[GGA-PBEsol] tetragonal SrY2F8 in P4/mmm, No. 123: bulk modulus = 72 GPa